Simulation summary

perovskite SrTiO3/LaAlO3 (001) superlattice, 3 and 1 cation planes in turn, stress-free, space group P4bm, pseudocubic axes a ≤ b, single domain at 0 K and fixed strain
functional: LDA
remark: the same calculation in r2SCAN+rVV10 missed its lab check; omits the quantum motion that keeps real SrTiO3 non-polar
permittivity between fields of ±1 MV/cm (normal to the layers): 37.8
polarization induced by 1 MV/cm (normal to the layers, in the stiffer sense): 3.19 μC/cm²
energy density stored at 1 MV/cm (normal to the layers, in the stiffer sense): 1.58 J/cm³
polarization induced by 1 MV/cm (normal to the layers, in the softer sense): 3.33 μC/cm²
energy density stored at 1 MV/cm (normal to the layers, in the softer sense): 1.68 J/cm³

Ru(0001) (clean surface), C atom (in C11H13Hf; bonded to 3 H and Hf, and to 3 Ru of the surface) of reacted HfCp2Me2 (split into C11H13Hf (on Ru) and CH3 (on Ru)), coverage 0.99 per nm²
functional: RPBE ΔSCF on r2SCAN+rVV10 geometries
remark: its lab check passed, but had no case like this; other products may be lower
core-level C 1s binding energy (from the Fermi level, calibrated to one measured line): 284.92 eV

reaction Al(CH3CH(CH2)CH3)2(dmap)* → Al(CH3CH(CH2)CH3)(dmap)* + CH3CH(CH2)CH3* on Al/Ni-terminated NiAl(110), dmap: 1-dimethylamino-2-propoxide
functional: r2SCAN+rVV10//rev-vdW-DF2
remark: this method puts whole depositions too far uphill
reaction energy (each species adsorbed separately): -0.23 eV

Mo((CH3)3CN)(N(CH3)2)2 adsorbed on Si-terminated hexagonal MoSi2(10-11)
functional: rev-vdW-DF2
shortest bond from adsorbate Mo to surface Si: 2.46 Å
shortest bond from adsorbate Mo to surface Mo: 3.23 Å
shortest bond from adsorbate N to surface Si: 1.75 Å
longest C-C bond length within the adsorbate: 1.54 Å
longest Mo-N bond length within the adsorbate: 2.38 Å
longest C-N bond length within the adsorbate: 1.49 Å

gas-phase dissociative electron attachment e⁻ + MoCl5(NHMe2) → MoCl4(NHMe2) + Cl⁻
functional: B2GP-PLYP-D3(BJ)//ωB97X-D3(BJ)
remark: not checked against measurements
thermochemical threshold energy at 0 K: -1.54 eV

CF2 adsorbed on bare bixbyite Y2O3(111), coverage 0.52 per nm², intact
functional: r2SCAN+rVV10
remark: at best metastable, as a reacted form is lower in r2SCAN+rVV10
shortest bond from adsorbate F to surface Y: 2.38 Å
shortest bond from adsorbate C to surface Y: 2.38 Å
shortest bond from adsorbate C to surface O: 1.35 Å
largest change in C-F bond length on adsorption: 0.184 Å

amorphous In-Ga-Zn oxide (In:Ga:Zn = 3:1:2), O atom (of a hydroxyl; neighbours Ga at 1.91 Å (which has 4 O), Zn at 1.92 Å (4 O); H at 0.988 Å; 0.99 Å from the defect) at interstitial H (charge +1; as a hydroxyl; nearest metals Zn at 2.2 Å, Ga at 2.5 Å, Ga at 2.8 Å, Zn at 2.8 Å and In at 3.0 Å)
functional: LAK ΔSCF on r2SCAN geometries
remark: a learned potential made the glass; without the cell's charged background, about 0.2 eV higher per unit of positive charge
core-level O 1s binding-energy shift (relative to its element's mean in the defect-free film): 1.82 eV

amorphous In-Ga-Zn oxide (In:Ga:Zn = 4:1:1), O atom (bonded to 2 In and 1 Ga; 1.66 Å from the defect) at interstitial H (charge +1; as a hydroxyl; nearest metals In at 2.7 Å, In at 2.8 Å, In at 2.9 Å, In at 3.0 Å and In at 3.1 Å)
functional: r2SCAN
remark: such values missed their lab check; a learned potential made the glass; includes a lasting rearrangement of the glass
quadrupole coupling C_Q of ¹⁷O: 2.88 MHz
field-gradient asymmetry η: 0.44

Si2H6(ads) → 2 SiH3(ads) on NbSi2(10-12) with Si termination
functional: r2SCAN+rVV10//rev-vdW-DF2
remark: not checked against measurements
reaction energy (each species adsorbed separately): -1.08 eV

gas-phase dissociation MoCl2(OMe) → MoCl2 + OCH3
functional: ωB97M-V//ωB97X-D3(BJ)
remark: not checked against measurements
bond dissociation energy at 0 K: 3.79 eV

reaction SbOBr2(g) + e⁻ → SbOBr⁺(g) + Br(g) + 2e⁻
functional: CCSD(T)//ωB97X-D3(BJ)
remark: not checked against measurements
thermochemical threshold energy at 0 K: 10.91 eV

LiNbO3 (space group R3c), 180° domain boundary on (11-20), the Y wall, at +2% biaxial strain across the polar axis
functional: r2SCAN+rVV10
remark: not checked against measurements
wall energy: 160 mJ/m²
barrier for the whole wall to move one step: 37.9 mJ/m²
field that removes the barrier for the whole wall to move at 0 K: 3.0 MV/cm
change in polarization across the wall: 158.5 μC/cm²
expansion across the wall: -4 pm
largest Bloch-like polar displacement in the wall: 0.04 Å

gas-phase reaction SiCl3(NH2) → SiCl2(NH2) + Cl
functional: a collision-limit estimate on PBE0-D3(BJ)
remark: not checked against measurements
log10 of an upper bound on the high-pressure rate constant in s⁻¹ (200 °C): -32.7
log10 of an upper bound on the high-pressure rate constant in s⁻¹ (300 °C): -24.0
log10 of an upper bound on the high-pressure rate constant in s⁻¹ (400 °C): -17.9

Σ9 (552)/(-1-12)[1-10] asymmetric tilt grain boundary in bcc Nb
functional: RPBE
remark: the same calculation in r2SCAN missed its lab check
grain boundary energy: 1.176 J/m²

ZrO2(-111) (monoclinic, fluorinated surface, 18.0 F/nm²), reaction Zr* + F* + Si(CH3)3(OCH3)(g) → Zr(OCH3)* + SiF(CH3)3(g) at a top Zr atom (originally bonded to already come out onto the surface, 6.4 Å from its site, and has 6 F), in a rebuilt form of the surface, 1.33 nm² cell
functional: r2SCAN+rVV10
remark: not checked against measurements; includes a rearrangement of the surface; the surface has many rebuilt forms, and lower ones may exist; the surface is metastable, as it has a lower form
reaction energy of the ligand's uptake: -0.53 eV

tetragonal polymorph of Hf0.5Zr0.5O2 (P42/nmc) with silicon replacing 6.25% of the host cations, clamped to the polar phase's (111) plane at +2% biaxial strain, in its own lowest orientation, one quasi-random Hf15Zr15Si2O64 cell
functional: r2SCAN+rVV10
remark: not checked against measurements; the tetragonal cell is distorted, and is tetragonal only on average
shortest edge of the pseudocubic cell: 5.048 Å
middle edge of the pseudocubic cell: 5.136 Å
longest edge of the pseudocubic cell: 5.217 Å